r²SCAN with HSE06 band edges run on BaNdGaO4 (P212121), Ga on Nd's site (remark: 4f levels left out) finished: transition level above valence band (0/-1) = 3.66 eV, transition level below conduction band (0/-1) = 1.81 eV, transition level above valence band (-1/-2) = 3.66 eV, transition level below conduction band (-1/-2) = 1.81 eV
DFT (r2SCAN) run on Mg3Pt2Ag (Cmmm, no. 65) finished: field gradient Vzz (Pt) = -14.6 ×10²¹ V/m², field gradient's asymmetry (Pt) = 0.14
r²SCAN+rVV10 run on La4C2S (C2/m, no. 12) finished: nearest neighbours (La–C) = 2.57 Å, nearest neighbours (La–S) = 2.94 Å
DFT (r2SCAN) run on MnN (P63/mmc, no. 194) finished: states at the Fermi level per eV per atom of its element (Mn 3d) = 0.31, states at the Fermi level per eV per atom of its element (N 2p) = 0.17
r²SCAN with HSE06 band edges run on Cd3ZnO4 (Pmn21, no. 31), H in an interstitial position, in the growth that favours it most finished: formation energy with Fermi level at valence band top (charge 0) = 0.20 eV
r²SCAN + spin-orbit coupling run on Sr2Eu(PO4)2 (R-3m) finished: magnetic anisotropy constant = 0.047 MJ/m³, magnetic anisotropy energy = 0.048 meV per magnetic atom
DFT (r2SCAN) run on Ba2Au6Si3 (P-62m, no. 189) finished: field gradient's asymmetry (Si) = 0.55
DFT (r2SCAN) run on K5OsO6 (C2/m, no. 12), 189Os Mössbauer spectrum finished: quadrupole coupling (Os) = 13.11 mm/s, field gradient Vzz (Os) = 18.4 ×10²¹ V/m², field gradient's asymmetry (Os) = 0.03
DFT (r2SCAN) run on VPd3Cu2 (P4/mmm, no. 123) finished: Neel temperature = 142 K, mean field temperature = 200 K, Curie Weiss temperature = -149 K, magnon bandwidth = 223 meV, fastest magnon speed = 59 km/s
r²SCAN with HSE06 band edges run on Zn3InGaO6 (R3m, no. 160), Al at the Zn position, site 3a at 0 0 0.12, in the growth that favours it most (remark: further charges may be stable) finished: formation energy with Fermi level at valence band top (charge 0) = 0.37 eV
DFT (r2SCAN) run on Cr2RhPt (Pmm2, no. 25) finished: field gradient Vzz (Pt) = 6.32 ×10²¹ V/m², field gradient's asymmetry (Pt) = 0.85
r²SCAN+rVV10 run on Cs3U2S7 (C2/m) finished: magnetisation = 0.033 T